We ran MACE-MPA-0 (machine-learned potential) on ordered Ta0.5Nb0.5Co2 (P-3m1) and found that its VRH shear modulus G is 67.39 GPa, its VRH-averaged elastic modulus E is 183.0 GPa, its stiffness matrix element C11 is 329.4 GPa, its stiffness matrix element C12 is 172.7 GPa, its stiffness matrix element C13 is 160.9 GPa and its stiffness matrix element C33 is 292.5 GPa.
When a neutral aluminum-site vacancy (site 5 of 8) in ordered AlP0.875As0.125 (R3m) (48 atoms per supercell) is calculated with B3LYP (remark: doubtful: the moment doesn't fit the electron count, so bands are partly filled on this k-mesh), the calculated largest E_g near the Fermi energy is 1.345 eV, the calculated HOMO-LUMO gap is 0.000 eV, the total spin magnetic moment of the cell is 2 μ_B and the largest local magnetic moment (spin contribution) is 0.298 μ_B.
When the (010) face of Al2As2InSb (Imm2) (film thickness 4.2 Å) is calculated with r²SCAN+D3(BJ) (remark: doubtful: it includes the strain energy of another functional's geometry), the E_surf is 0.67 J/m^2.
We ran DFT (PBE) on the (111) surface of antifluorite Li2S (Fm-3m) (6.6 Å film) and found that its mean distance to the closest neighbouring atom is 2.443 Å, its distance between the top and bottom atomic planes of the slab is 4.648 Å and its smallest interatomic separation is 2.425 Å.
When the (100) face of BiCuOSe (P4/nmm) (film thickness 3.9 Å) is calculated with hybrid DFT (HSE06), the calculated lowest direct band-gap energy E_dir is 1.391 eV.
When ordered Hf0.5Ti0.5Si2 (Amm2) is calculated with DFT (PBE), the lattice parameter along the a axis is 3.618 Å, the lattice parameter b is 3.613 Å, the c is 14.13 Å, the volumetric mass density is 6.091 g/cm3, the mean distance to the closest neighbouring atom is 2.538 Å and the smallest interatomic separation is 2.410 Å.
We ran DFT (PBEsol) on the (10-10) face of Au3CuSn4 (P-3m1) (film thickness 11.1 Å) and found that its E_surf is 0.78 J/m^2.
When ordered In0.5Ga0.5Se (P-3m1) is calculated with DFT-LDA, the lowest zone-centre optic mode frequency (negative when imaginary) is 13.13 cm⁻¹.
We ran DFT (PBE) on HfTiS4 (P21212) and found that its bulk modulus B_0 is 60 GPa.
We ran DFT (PBE) on ordered Ga0.25Sc0.75N (P4/mmm) and found that its lattice parameter along the a axis is 3.164 Å and its c is 8.896 Å.
We ran DFT (r2SCAN) on half-Heusler PtSnTi (F-43m) and found that its calculated largest E_g near the Fermi energy is 0.983 eV and its calculated HOMO-LUMO gap is 0.983 eV.
When NbSi3V4 (I4/mcm) is calculated with DFT-LDA, the mean density of states in a window of roughly ±0.4 eV centred on E_F is 0.745 states/eV per atom.
When the (010) face of ordered Sb2S1.5Te1.5 (Cm) (film thickness 8.2 Å) is calculated with hybrid DFT (HSE06), the valence band maximum below the vacuum level is 5.38 eV.
We ran hybrid DFT (HSE06) on the (100) face of Al2BaTe4 (I422) (film thickness 4.2 Å) and found that its calculated bandgap is 2.92 eV.
When the (11-20) face of ordered CdSe0.5Te0.5 (P3m1) (film thickness 8.8 Å) is calculated with HSEsol, the calculated bandgap is 2.37 eV.
We ran DFT (PBE) on LaB6 (Pm-3m) and found that its mean density of states in a window of roughly ±0.2 eV centred on E_F is 0.119 states/eV per atom.